DFT results

Compound  Symmetry  Functional  Result
Au4 Ca3 Zn4  No. 71  r2SCAN  DOS at EF with SOC 0.41 per eV per atom
Zr2Pt9Sn  P4/mmm  r2SCAN  DOS at EF with SOC 0.16 per eV per atom
Fe1 Ir1 Pt2 Rh4  No. 10  r2SCAN  DOS at EF with SOC 0.98 per eV per atom; binding energy per atom relative to free atoms (SOC included) 5.37 eV per atom
Cu2 In1 S4 Sn1  No. 121  r2SCAN  DOS at EF with SOC 0.38 per eV per atom
Al1 C2 Mn4 Sn1  No. 187  r2SCAN  DOS at EF with SOC 0.51 per eV per atom
O1 Se2 Sn1 Y1  No. 129  r²SCAN+rVV10  DOS at EF with SOC 0.12 per eV per atom
Bi5 Ga1 Pd4  No. 12  r2SCAN  DOS at EF with SOC 0.36 per eV per atom
Ru3 V4 W1  No. 47  r2SCAN  DOS at EF with SOC 0.92 per eV per atom; binding energy per atom relative to free atoms (SOC included) 5.84 eV per atom
Au1 Bi1 Sr1  No. 194  r²SCAN+rVV10  DOS at EF with SOC 0.03 per eV per atom
Hf3 Pd1 Rh2  No. 65  r2SCAN  DOS at EF with SOC 0.85 per eV per atom
Ag4In3Sn  Pmm2  r2SCAN  DOS at EF with SOC 0.29 per eV per atom
As1 Au1 La2  No. 63  r²SCAN+rVV10  DOS at EF with SOC 0.59 per eV per atom
Al9 Au2 Y3  No. 71  r2SCAN  DOS at EF with SOC 0.24 per eV per atom
La4PtTe2S  P2/m  r²SCAN+rVV10  DOS at EF with SOC 0.60 per eV per atom
Ag2AuGa  Pnma  r2SCAN  DOS at EF with SOC 0.23 per eV per atom
Ti3SbTe3  P63/m  r²SCAN+rVV10  DOS at EF with SOC 0.39 per eV per atom
Ni3Pt2  I4/mmm  r2SCAN  DOS at EF with SOC 1.10 per eV per atom; binding energy per atom relative to free atoms (SOC included) 4.82 eV per atom
Mn1 S3 Sb1  No. 62  r²SCAN+rVV10  DOS at EF with SOC 0.09 per eV per atom
Au6 Hf1 Pd5  No. 71  r2SCAN  DOS at EF with SOC 0.39 per eV per atom
Ir2 La2 Sn1  No. 15  r2SCAN  DOS at EF with SOC 0.55 per eV per atom
Pt2 Sc1 Si3  No. 12  r2SCAN  DOS at EF with SOC 0.23 per eV per atom; binding energy per atom relative to free atoms (SOC included) 5.50 eV per atom
Fr3Mn2I8  R-3m  r²SCAN+U+rVV10  DOS at EF with SOC 0.41 per eV per atom
Ti5RhPt2  P-4m2  r2SCAN  DOS at EF with SOC 0.66 per eV per atom; binding energy per atom relative to free atoms (SOC included) 5.67 eV per atom
Pt1 Rh1 Si2 Y1  No. 119  r2SCAN  DOS at EF with SOC 0.49 per eV per atom; binding energy per atom relative to free atoms (SOC included) 5.90 eV per atom